DFT results

crystal, symmetry, case, functional, remark, result
aluminum nitride, -, "v_{Al}-Be_{Al} complex, charge -1, spin 3/2, about Cs symmetry, nucleus: N with 1 Be at 1.76 Å and 2 Al at 1.87 Å, with the most spin", r2SCAN on HSE06 geometries, a state with opposed spins is lower; the ground state is unsure, ¹⁴N nuclear quadrupole coupling constant 5.16 MHz; Voronoi spin population of the atom 0.774 electrons
cubic boron nitride, -, "H_{i}-Mg_{B} complex, charge -1, spin 1/2, about C3v symmetry, nucleus: N with 4 B at 1.56 to 1.59 Å, 3.14 Å from the atom with the most spin, mean of 3 alike", DD-PBE0 on HSE06 geometries, "this charge is never the stable one; the sign means little, as η is near 1", ¹⁴N nuclear quadrupole coupling constant 0.14 MHz
beta-silicon nitride, -, "Si_{N}-Al_{Si} complex, charge +1, spin 1/2, on the N site with 3 Si at a mean 1.73 Å, about C1 symmetry, nucleus: N with 2 Si at 1.70 to 1.71 Å and 1 Al at 1.78 Å, 2.94 Å from the atom with the most spin", DD-PBE0 on HSE06 geometries, "this charge is never the stable one; the sign means little, as η is near 1", ¹⁴N nuclear quadrupole coupling constant 1.25 MHz
wurtzite GaN, P63mc, "Pt on Ga's site, charge -1, spin 1, about C3v symmetry, nucleus: N with 3 Ga at 1.90 Å and 1 Pt at 2.09 Å, 2.09 Å from the atom with the most spin", r2SCAN on HSE06 geometries, -, ¹⁴N nuclear quadrupole coupling constant -0.46 MHz; Voronoi spin population of the atom 0.072 electrons